First-principles data

In3Ga2P2As3 (space group Imm2, no. 44) by HSE -> average volume per atom 25 Å3/atom
CGe13Si2 (space group P3m1, no. 156), (0001) in-plane biaxial strain of -1% by GGA-PBEsol -> average volume per atom 21 Å3/atom
MgLi5 (space group P-62m, no. 189) by LDA -> density of electronic states g(E) within roughly 0.2 eV on either side of the Fermi level 0.456 states/eV per atom
C2H2BClF3N (space group P-1), at 1.5 GPa by r²SCAN+D3(BJ)-ATM (remark: doubtful) -> electron effective mass 6.47 m0